Relaxed structures from a DFT study of interstitial C near the interface of amorphous HfO2 on amorphous In3GaZn2O8

They can include metastable forms and reference structures, such as a clean host or a free molecule. Learned potentials proposed many of the starting structures, and made any amorphous part.

A periodic cell (CGa10Hf40In30O160Zn20, charge +2), relaxed in r2SCAN:
261
Lattice="11 0 0 0 11 0 0 0 26.6804" pbc="T T T"
O 5.982 8.231 0.021
O 7.875 0.948 0.091
Zn 6.855 6.444 0.07
In 1.78 9.309 0.138
O 4.344 5.677 0.327
C 7.671 4.059 0.463
O 5.259 10.836 0.526
Ga 0.988 4.077 0.717
O 3.387 8.18 0.756
O 6.453 4.144 0.851
O 10.687 5.446 0.893
In 9.714 1.779 0.979
Zn 5.283 1.745 1.109
O 0.148 7.868 1.23
O 8.365 6.888 1.336
O 7.7 9.536 1.589
In 9.871 9.508 1.76
O 0.688 2.583 1.861
In 4.795 9.383 1.928
O 0.91 10.198 1.872
In 2.027 0.951 2.013
O 1.939 4.976 2.109
In 3.636 6.394 2.107
In 8.906 5.031 2.177
Zn 7.354 0.279 2.397
O 3.714 2.155 2.353
Ga 0.671 6.436 2.388
O 9.376 0.394 2.557
Zn 7.288 7.917 2.584
O 6.387 2.033 2.768
O 9.244 3.034 2.808
Zn 6.066 3.942 2.914
O 5.337 7.535 2.866
O 3.265 10.419 2.998
Zn 3.049 3.679 3.348
O 2.079 7.287 3.258
O 4.548 4.942 3.518
O 5.933 10.432 3.55
O 10.354 5.909 3.597
In 1.694 9.235 3.742
Zn 4.559 0.857 3.76
O 7.456 5.111 3.817
In 0.063 3.239 3.938
O 10.444 9.054 3.887
Zn 7.925 2.265 4.066
O 0.845 1.193 4.202
In 10.109 0.038 4.624
O 7.533 7.918 4.57
In 5.675 6.439 4.68
O 1.896 3.713 4.919
In 9.611 7.339 4.938
O 8.136 0.533 5.015
O 3.723 1.361 5.383
In 6.792 9.745 5.351
O 9.786 3.595 5.55
Ga 8.071 4.624 5.625
O 7.114 3.001 5.713
O 3.884 6.828 5.791
O 1.948 9.1 5.805
In 1.744 1.468 6.164
In 2.657 5.173 6.257
O 6.442 5.484 6.322
O 4.849 9.61 6.324
O 10.908 0.226 6.558
O 9.126 5.877 6.606
Ga 3.454 8.404 6.637
O 9.878 8.467 6.635
Ga 4.373 0.358 6.804
Zn 5.574 3.491 6.899
In 7.692 1.338 7.025
Zn 0.528 9.369 7.068
O 7.469 10.262 7.231
O 5.634 1.508 7.446
O 1.01 5.633 7.355
In 10.566 4.07 7.537
O 3.908 4.176 7.503
O 2.804 0.34 7.733
Ga 9.16 7.304 7.847
O 0.97 2.456 7.889
O 9.144 2.36 8.039
Zn 6.426 6.069 8.139
O 2.982 8.136 8.438
In 10.465 0.706 8.584
O 6.432 4.106 8.743
O 7.548 7.568 8.678
Zn 1.386 6.721 8.949
O 0.627 9.865 8.96
O 10.406 7.138 9.184
In 7.081 9.681 9.159
Zn 2.103 2.2 9.429
Zn 5.446 1.332 9.454
O 9.907 4.455 9.543
In 2.747 10.058 9.45
In 4.405 4.473 9.571
O 4.985 10.415 9.598
O 7.337 1.213 9.692
O 5.333 6.433 9.75
O 9.126 10.096 9.712
In 8.07 3.349 9.757
O 4.03 2.486 9.909
O 2.679 5.644 10.103
Ga 10.557 8.841 10.261
O 10.474 1.344 10.53
In 3.693 7.402 10.611
O 2.313 0.623 10.718
Ga 9.749 5.983 10.697
O 1.277 7.841 10.77
In 6.94 7.061 11.129
O 1.614 3.085 11.17
O 7.971 5.293 11.164
O 6.598 9.091 11.162
In 8.612 0.613 11.263
O 9.135 7.713 11.265
O 3.471 9.217 11.517
Ga 5.115 10.153 11.596
O 8.524 2.752 11.773
In 10.624 3.096 11.802
Zn 0.789 0.416 11.853
In 3.558 1.999 11.973
In 2.007 4.932 12.016
O 10.826 9.72 12.04
O 4.003 4.136 12.075
O 10.817 5.281 12.079
O 5.417 0.928 12.218
O 5.16 6.854 12.458
In 1.321 8.352 12.803
Zn 8.038 4.297 12.899
O 8.037 10.707 13.007
In 9.081 8.813 13.062
O 10.756 1.453 13.179
Ga 4.922 5.19 13.229
O 2.183 6.479 13.451
O 2.553 1.019 13.555
O 6.358 4.19 13.738
O 5.148 9.886 13.652
O 1.091 3.878 13.858
O 7.615 7.627 13.906
O 10.615 7.58 13.894
Zn 5.761 8.052 13.956
Hf 6.325 0.445 14.208
O 9.24 4.635 14.367
Hf 0.032 5.667 14.362
Zn 3.33 10.403 14.363
Zn 9.732 0.707 14.73
Hf 1.127 2.038 14.714
O 2.217 8.792 14.693
O 5.166 1.97 15.042
O 4.286 5.34 14.985
O 8.023 0.408 15.398
Hf 3.062 6.978 15.392
O 0.445 10.964 15.393
Zn 8.249 6.769 15.486
O 10.37 2.431 15.702
Hf 5.803 3.93 15.716
O 4.831 8.007 15.66
O 1.461 5.835 15.937
O 2.414 2.47 16.221
O 9.969 6.013 16.232
O 5.781 10.809 16.171
O 7.47 2.818 16.33
O 6.955 5.47 16.334
O 3.052 10.794 16.308
Hf 9.213 3.935 16.383
Hf 1.321 9.763 16.677
Hf 4.304 1.284 16.827
O 7.59 7.989 16.989
Hf 5.748 8.968 17.182
Hf 7.732 0.948 17.32
O 4.698 3.421 17.317
O 2.449 7.85 17.306
O 10.751 8.327 17.371
O 0.022 4.126 17.623
Hf 0.564 6.452 17.678
O 9.433 10.718 17.659
Hf 1.894 3.343 17.923
O 8.553 4.661 18.201
O 5.894 1.304 18.325
Hf 7.015 6.042 18.312
Hf 8.979 8.839 18.305
O 9.115 2.062 18.371
O 5.25 7.41 18.404
O 4.43 9.916 18.541
O 7.167 10.05 18.513
O 1.22 10.691 18.483
O 3.293 1.948 18.663
O 2.109 5.187 18.742
O 0.783 2.141 19.144
Hf 10.387 0.573 19.276
O 5.919 4.859 19.343
Hf 3.541 8.159 19.349
Hf 5.192 3.038 19.43
Hf 9.937 3.692 19.45
O 10.598 5.9 19.513
O 8.27 7.218 19.465
O 1.417 7.736 19.738
Hf 2.444 0.662 20.026
O 9.954 9.499 19.987
Hf 5.857 10.71 20.039
O 6.741 2.473 20.557
Hf 1.459 5.8 20.643
O 4.457 1.043 20.704
O 8.614 4.534 20.749
O 3.557 6.602 20.663
O 2.665 9.71 20.734
O 9.733 1.983 20.836
O 5.039 9.051 20.931
O 0.586 0.197 21.012
O 0.428 4.025 21.027
O 4.208 3.724 21.144
Hf 9.227 6.383 21.106
Hf 0.636 9.091 21.183
O 7.281 10.661 21.408
O 2.263 1.941 21.634
O 0.034 7.015 21.878
Hf 0.327 2.177 22.051
Hf 7.445 3.47 22.057
O 7.967 7.64 22.107
Hf 4.311 5.501 22.208
O 6.337 5.174 22.42
Hf 4.092 2.147 22.587
O 2.208 5.638 22.555
Hf 3.853 9.169 22.579
Hf 8.102 9.561 22.748
O 1.894 8.623 22.842
O 10.122 9.427 22.819
O 4.213 0.045 23.114
O 8.82 5.342 23.085
O 6.083 2.325 23.263
O 4.703 7.38 23.299
O 8.615 2.724 23.647
O 0.495 0.734 23.733
O 4.039 4.093 23.704
Hf 7.225 6.55 23.742
O 0.315 3.296 23.797
Hf 1.301 6.909 23.798
O 8.542 10.952 24.332
O 3.037 1.794 24.378
O 7.229 8.573 24.358
Hf 9.697 4.237 24.605
Hf 10.422 10.291 24.684
O 6.148 0.007 24.866
Hf 7.232 1.706 24.869
O 10.875 5.95 24.871
O 3.698 9.289 24.949
O 5.779 5.844 25.086
O 2.684 6.471 25.112
Hf 4.158 0.261 25.243
Hf 1.168 1.924 25.25
O 0.533 8.523 25.274
O 8.41 6.216 25.45
Hf 4.367 7.403 25.541
Hf 4.192 4.131 25.658
O 5.207 2.343 25.926
O 7.887 3.598 25.944
O 10.876 0.544 26.245
O 10.607 3.162 26.223
O 2.311 3.546 26.217
O 9.25 9.111 26.221
Hf 7.223 9.801 26.158
Hf 10.034 7.127 26.32
O 2.467 0.404 26.528

A periodic cell (CGa10Hf40In30O160Zn20, charge +2), relaxed in r2SCAN:
261
Lattice="11 0 0 0 11 0 0 0 26.6804" pbc="T T T"
In 1.774 9.277 0.277
Zn 7.024 2.905 0.393
O 5.121 0.048 0.571
Ga 0.985 4.116 0.681
O 3.461 8.134 0.745
O 4.896 5.408 0.787
In 9.8 1.762 0.929
O 10.641 5.418 0.964
O 6.994 4.767 1.097
C 6.14 5.715 1.076
O 0.382 7.844 1.197
Zn 4.846 1.842 1.259
O 8.822 7.255 1.526
Zn 6.88 7.563 1.482
O 7.518 9.624 1.521
In 9.681 9.354 1.798
O 0.736 2.669 1.909
In 4.827 9.518 1.924
O 0.737 10.231 1.916
O 2.06 5.112 1.954
In 1.911 0.95 2.064
In 8.841 5.267 2.255
In 3.648 6.551 2.261
Zn 7.255 0.376 2.384
O 6.55 2.298 2.369
Ga 0.691 6.426 2.407
O 9.291 0.415 2.503
O 9.222 3.216 2.505
O 3.578 2.138 2.642
O 5.26 7.732 2.949
O 3.145 10.377 2.963
Zn 2.997 3.833 3.343
O 2.018 7.275 3.41
Zn 6.026 3.774 3.553
O 5.807 10.665 3.571
O 4.566 5.004 3.654
O 10.395 5.897 3.68
In 1.546 9.227 3.722
In 0.014 3.349 3.904
O 7.512 5.268 3.945
O 10.302 9.067 3.887
Zn 4.239 0.72 3.983
Zn 8.167 2.365 3.951
O 0.737 1.257 4.245
In 10.009 0.08 4.552
In 5.73 6.598 4.72
O 1.775 3.992 4.806
In 9.394 7.379 4.794
O 8.041 0.625 4.913
O 7.399 7.965 4.868
O 9.478 3.349 5.307
In 6.681 9.836 5.317
O 6.8 3.049 5.425
O 3.531 1.37 5.575
Ga 7.97 4.584 5.696
O 3.841 6.935 5.741
O 1.879 9.366 5.764
In 2.598 5.289 6.232
In 1.561 1.172 6.253
O 4.772 9.715 6.344
O 6.36 5.482 6.367
O 10.692 0.069 6.538
O 9.936 8.089 6.626
Ga 3.357 8.505 6.554
In 7.593 1.427 6.87
Zn 5.449 3.554 6.912
Ga 4.282 0.402 6.99
O 9.046 5.421 6.985
Zn 0.422 9.222 7.062
O 7.462 10.348 7.182
O 5.589 1.587 7.457
O 3.813 4.28 7.522
O 0.983 5.533 7.457
In 10.555 3.99 7.684
O 2.72 0.306 7.928
O 0.829 2.294 7.906
Ga 9.159 7.05 7.897
O 9.022 2.384 7.98
Zn 6.302 6.07 8.177
O 2.768 8.127 8.258
In 10.252 0.597 8.557
O 7.543 7.506 8.694
O 6.338 4.105 8.78
O 0.484 9.816 8.917
Zn 1.44 6.724 8.982
In 7.023 9.65 9.076
O 10.39 7.003 9.27
Zn 2.101 1.959 9.369
Zn 5.439 1.321 9.488
In 4.294 4.47 9.591
In 2.615 9.81 9.558
O 4.987 10.39 9.556
O 7.315 1.222 9.705
O 9.961 4.264 9.744
O 9.029 10.035 9.716
In 7.976 3.333 9.778
O 5.246 6.445 9.823
O 3.981 2.446 9.878
O 2.623 5.663 10.227
Ga 10.486 8.804 10.264
O 10.399 1.236 10.497
O 1.298 8.021 10.719
O 2.295 0.482 10.754
Ga 9.762 5.916 10.778
In 6.979 7.053 11.022
In 3.728 7.198 11.132
O 6.633 9.083 11.141
O 1.623 2.988 11.161
O 7.974 5.255 11.175
In 8.525 0.558 11.271
O 9.141 7.668 11.319
In 10.583 3.046 11.608
O 3.537 9.175 11.559
Ga 5.151 10.129 11.558
Zn 0.737 0.394 11.84
O 8.482 2.694 11.789
In 3.547 1.929 11.933
O 4.042 4.094 12.067
In 2.005 4.804 12.104
O 10.769 9.707 12.077
O 5.429 0.897 12.2
O 10.834 5.231 12.158
O 5.371 6.775 12.545
In 1.312 8.359 12.798
Zn 8.035 4.219 12.918
O 8.037 10.68 13.042
In 9.105 8.789 13.108
O 10.809 1.512 13.151
O 2.576 6.609 13.174
Ga 4.962 5.11 13.263
O 2.61 1.009 13.575
O 5.193 9.86 13.66
O 6.377 4.107 13.798
O 1.213 3.94 13.946
O 10.688 7.503 13.869
Zn 5.856 8.055 14
O 7.703 7.683 14.072
Hf 6.352 0.427 14.219
Zn 3.371 10.375 14.338
O 9.186 4.597 14.419
Hf 10.959 5.595 14.389
Zn 9.779 0.732 14.69
Hf 1.184 2.042 14.691
O 2.226 8.777 14.68
O 4.296 5.306 14.998
O 5.194 1.937 15.094
O 8.072 0.459 15.391
Hf 3.131 6.999 15.354
O 0.481 10.956 15.382
Zn 8.269 6.713 15.584
O 10.435 2.439 15.665
O 4.887 7.99 15.685
Hf 5.81 3.915 15.773
O 1.478 5.927 15.838
O 2.466 2.399 16.225
O 5.855 10.762 16.179
O 9.992 5.961 16.262
O 3.11 10.726 16.294
O 7.473 2.819 16.381
Hf 9.248 3.866 16.433
O 6.923 5.467 16.408
Hf 1.355 9.745 16.666
Hf 4.335 1.213 16.842
O 7.639 7.946 17.073
Hf 5.813 8.942 17.214
Hf 7.784 0.931 17.318
O 2.507 7.834 17.305
O 4.662 3.434 17.361
O 10.803 8.296 17.386
O 0.14 4.128 17.596
Hf 0.643 6.424 17.667
O 9.47 10.687 17.665
Hf 2.024 3.334 17.913
O 9.245 2.095 18.231
O 8.626 4.665 18.219
O 5.938 1.282 18.309
Hf 9.044 8.81 18.349
Hf 7.076 6.029 18.38
O 5.297 7.388 18.436
O 4.49 9.909 18.542
O 7.225 10.037 18.548
O 1.286 10.68 18.473
O 3.361 1.896 18.671
O 2.178 5.196 18.738
O 0.894 2.146 19.124
Hf 10.476 0.572 19.224
Hf 3.59 8.149 19.344
Hf 5.242 3.004 19.425
Hf 10.056 3.692 19.422
O 5.992 4.83 19.416
O 10.685 5.883 19.526
O 8.34 7.203 19.537
O 1.481 7.723 19.768
O 10.014 9.485 20.007
Hf 2.481 0.681 20.062
Hf 5.919 10.705 20.052
O 6.829 2.414 20.494
O 3.619 6.576 20.649
O 4.51 1.042 20.712
O 9.81 1.957 20.687
O 8.71 4.52 20.716
Hf 1.528 5.782 20.668
O 2.699 9.72 20.75
O 5.074 9.046 20.913
O 0.619 0.19 21.007
O 4.271 3.698 21.127
O 0.487 3.997 21.053
Hf 9.314 6.343 21.169
Hf 0.687 9.066 21.205
O 7.31 10.602 21.469
O 2.293 1.921 21.702
O 0.131 6.952 21.93
Hf 7.516 3.477 21.959
Hf 0.295 2.143 22.068
Hf 4.425 5.488 22.16
O 8.026 7.533 22.201
O 6.417 5.179 22.466
Hf 3.864 9.215 22.54
Hf 4.149 2.124 22.596
O 2.324 5.615 22.591
Hf 8.166 9.445 22.736
O 10.192 9.368 22.812
O 1.936 8.571 22.858
O 4.292 0.064 23.121
O 8.89 5.282 23.088
O 6.222 2.324 23.211
O 8.947 2.566 23.212
O 4.636 7.438 23.276
O 4.113 4.031 23.63
O 0.617 0.667 23.723
O 0.445 3.244 23.812
Hf 7.316 6.463 23.927
Hf 1.482 6.838 23.895
O 8.643 10.834 24.314
O 7.228 8.549 24.372
Hf 7.59 1.645 24.527
O 3.176 1.807 24.472
Hf 9.745 4.197 24.573
Hf 10.575 10.214 24.669
O 6.199 0.148 24.928
O 0.042 5.88 24.923
O 3.68 9.334 24.891
O 5.67 5.878 25.072
Hf 1.236 1.931 25.233
Hf 4.199 0.24 25.289
O 2.937 6.297 25.284
O 0.647 8.481 25.283
Hf 4.527 7.571 25.433
O 8.074 3.392 25.464
Hf 4.12 4.326 25.54
O 8.551 6.168 25.493
Hf 7.327 9.896 26.1
O 10.908 0.553 26.186
O 10.708 3.153 26.221
O 2.331 3.59 26.212
O 9.335 9.124 26.232
O 5.198 2.771 26.251
Hf 10.106 7.102 26.349
O 2.466 0.367 26.587
O 5.925 8.487 26.623
O 7.947 1.057 26.672

A periodic cell (CGa10Hf40In30O160Zn20, charge +2), relaxed in r2SCAN:
261
Lattice="11 0 0 0 11 0 0 0 26.6804" pbc="T T T"
In 1.764 9.196 0.266
O 5.19 10.911 0.511
Ga 0.903 4.096 0.69
O 3.456 8.037 0.734
In 9.604 1.828 0.871
O 4.731 5.032 0.919
O 10.584 5.41 0.915
Zn 5.308 1.843 1.133
C 6.026 4.954 1.095
O 0.266 7.847 1.188
O 8.697 7.088 1.471
O 7.575 9.62 1.544
Zn 6.942 7.717 1.645
In 9.727 9.456 1.75
In 1.942 0.959 1.936
O 0.69 2.644 1.899
In 4.752 9.44 1.922
O 0.763 10.223 1.872
O 1.996 5.079 1.964
O 6.505 4.886 2.261
In 3.645 6.404 2.328
O 3.661 2.13 2.424
In 8.822 5.238 2.393
Ga 0.684 6.436 2.385
Zn 7.255 0.285 2.535
O 9.281 0.459 2.505
O 9.162 3.222 2.501
O 6.435 2.115 2.707
O 5.356 7.533 2.806
O 3.12 10.378 2.911
Zn 2.886 3.688 3.276
O 2.043 7.336 3.314
O 5.736 10.508 3.566
Zn 5.641 3.546 3.745
O 10.493 5.869 3.667
In 1.515 9.264 3.727
Zn 4.269 0.761 3.843
Zn 8.068 2.409 3.95
In 10.972 3.316 3.9
O 10.257 9.065 3.851
O 4.342 4.947 3.96
O 0.712 1.213 4.228
O 7.917 5.689 4.277
In 9.958 0.085 4.556
In 9.28 7.356 4.733
O 1.754 3.853 4.823
In 5.782 6.623 4.767
O 7.982 0.642 4.924
O 7.309 8.113 4.853
O 9.439 3.315 5.302
O 6.784 3.156 5.427
In 6.621 9.912 5.401
O 3.541 1.37 5.469
O 3.862 7.003 5.711
Ga 8.027 4.609 5.802
O 1.852 9.357 5.767
In 2.678 5.26 6.107
In 1.554 1.216 6.202
O 6.37 5.521 6.426
O 4.746 9.759 6.408
O 10.671 0.079 6.532
O 9.908 8.014 6.575
Ga 3.345 8.532 6.566
Ga 4.265 0.475 6.936
In 7.621 1.467 6.896
Zn 5.475 3.614 6.957
Zn 0.349 9.214 7.021
O 9.019 5.319 7.21
O 7.486 10.397 7.231
O 5.597 1.624 7.428
O 1.063 5.545 7.385
O 3.811 4.302 7.52
In 10.642 4.021 7.748
O 2.719 0.365 7.894
O 0.845 2.296 7.9
Ga 9.172 7.036 7.917
O 9.054 2.407 8.004
Zn 6.312 6.107 8.222
O 2.813 8.141 8.284
In 10.275 0.606 8.557
O 7.568 7.534 8.725
O 6.34 4.123 8.817
Zn 1.479 6.728 8.925
O 0.496 9.807 8.883
In 7.041 9.672 9.104
Zn 2.128 1.967 9.35
O 10.435 7.009 9.266
Zn 5.449 1.338 9.464
In 2.631 9.84 9.537
In 4.288 4.49 9.592
O 4.992 10.411 9.581
O 7.322 1.249 9.707
O 9.054 10.053 9.734
In 8.008 3.364 9.774
O 10.023 4.269 9.794
O 5.252 6.467 9.844
O 3.994 2.461 9.875
O 2.62 5.681 10.229
Ga 10.517 8.816 10.262
O 10.424 1.251 10.497
O 2.304 0.497 10.739
O 1.321 8.043 10.731
Ga 9.798 5.939 10.788
In 6.994 7.071 11.04
In 3.72 7.234 11.113
O 1.646 3.001 11.171
O 8.003 5.279 11.172
O 6.646 9.101 11.161
In 8.543 0.585 11.266
O 9.171 7.687 11.316
In 10.605 3.06 11.614
O 3.54 9.2 11.581
Ga 5.155 10.148 11.561
Zn 0.754 0.408 11.84
O 8.501 2.714 11.787
In 3.555 1.944 11.929
O 4.049 4.11 12.064
In 2.017 4.822 12.112
O 10.786 9.726 12.086
O 5.434 0.913 12.217
O 10.855 5.26 12.184
O 5.364 6.796 12.544
In 1.317 8.375 12.807
Zn 8.05 4.237 12.91
O 8.053 10.708 13.04
In 9.114 8.812 13.102
O 10.813 1.526 13.151
O 2.571 6.621 13.202
Ga 4.974 5.127 13.252
O 2.607 1.02 13.572
O 5.198 9.872 13.669
O 6.387 4.119 13.783
O 10.69 7.526 13.89
O 1.218 3.953 13.957
O 7.707 7.689 14.046
Zn 5.858 8.067 13.998
Hf 6.356 0.435 14.213
Zn 3.373 10.385 14.334
O 9.187 4.625 14.423
Hf 10.965 5.612 14.394
Zn 9.768 0.749 14.675
Hf 1.18 2.055 14.692
O 2.224 8.788 14.7
O 4.305 5.309 14.992
O 5.192 1.946 15.08
Hf 3.136 6.994 15.346
O 8.074 0.444 15.395
O 0.473 10.973 15.38
Zn 8.272 6.723 15.561
O 10.423 2.453 15.664
O 4.884 7.994 15.683
Hf 5.817 3.911 15.752
O 1.479 5.938 15.855
O 2.454 2.412 16.233
O 5.846 10.773 16.178
O 9.987 5.969 16.278
O 3.105 10.738 16.293
O 7.476 2.812 16.371
Hf 9.238 3.881 16.434
O 6.944 5.458 16.388
Hf 1.346 9.753 16.643
Hf 4.332 1.226 16.829
O 7.628 7.95 17.054
Hf 5.805 8.953 17.213
Hf 7.783 0.926 17.314
O 4.673 3.432 17.345
O 2.519 7.839 17.325
O 10.802 8.3 17.371
O 0.118 4.122 17.612
Hf 0.628 6.426 17.674
O 9.477 10.683 17.659
Hf 1.997 3.326 17.926
O 8.601 4.647 18.235
O 5.934 1.283 18.299
O 9.23 2.077 18.256
Hf 9.041 8.809 18.332
Hf 7.058 6.032 18.356
O 5.285 7.395 18.43
O 7.224 10.037 18.53
O 1.292 10.665 18.469
O 4.477 9.907 18.56
O 3.357 1.896 18.665
O 2.162 5.194 18.741
O 0.879 2.124 19.127
Hf 10.472 0.553 19.23
Hf 3.54 8.147 19.289
Hf 5.236 3.009 19.398
Hf 10.028 3.676 19.436
O 5.975 4.839 19.4
O 10.656 5.873 19.529
O 8.326 7.196 19.506
O 1.436 7.716 19.748
Hf 2.498 0.636 20.035
O 10.018 9.469 19.999
Hf 5.938 10.724 20.051
O 6.812 2.41 20.486
O 3.59 6.615 20.64
O 4.511 1.035 20.708
O 9.809 1.933 20.715
Hf 1.496 5.781 20.661
O 2.72 9.675 20.746
O 8.713 4.505 20.759
O 0.638 0.162 21.001
O 0.485 3.984 21.045
O 5.146 9.097 20.979
O 4.235 3.696 21.075
Hf 9.289 6.358 21.143
Hf 0.687 9.051 21.216
O 7.383 10.696 21.403
O 2.294 1.905 21.66
O 0.097 6.966 21.921
Hf 0.329 2.108 22.042
Hf 7.48 3.445 21.97
Hf 4.388 5.481 22.106
O 8.005 7.621 22.123
O 6.384 5.185 22.391
Hf 4.131 2.131 22.56
O 2.292 5.64 22.571
Hf 3.907 9.178 22.557
Hf 8.162 9.55 22.721
O 10.184 9.39 22.823
O 1.973 8.533 22.859
O 4.163 0.072 23.125
O 8.83 5.371 23.1
O 6.16 2.35 23.223
O 8.851 2.595 23.293
O 4.791 7.371 23.282
O 4.047 4.043 23.546
O 0.606 0.656 23.732
Hf 7.207 6.583 23.732
O 0.45 3.225 23.777
Hf 1.434 6.838 23.897
O 7.185 8.618 24.31
O 8.609 10.911 24.303
O 3.183 1.909 24.501
Hf 9.761 4.158 24.472
Hf 7.438 1.726 24.714
Hf 10.507 10.238 24.696
O 6.162 0.106 24.851
O 10.928 5.903 24.886
O 3.793 9.278 24.882
O 5.641 5.728 25.081
Hf 1.188 1.901 25.248
O 2.889 6.294 25.237
Hf 4.191 0.256 25.266
O 0.609 8.479 25.28
O 8.113 3.501 25.53
Hf 4.049 4.066 25.477
O 8.358 6.28 25.462
Hf 4.513 7.491 25.461
O 5.294 2.596 26.029
Hf 7.257 9.897 26.107
O 10.859 0.565 26.214
O 10.662 3.138 26.172
O 2.26 3.536 26.245
Zn 7.127 4.955 26.217
O 9.277 9.107 26.223
Hf 10.02 7.08 26.346
O 2.444 0.297 26.507
O 7.894 0.933 26.641
O 5.994 8.273 26.664
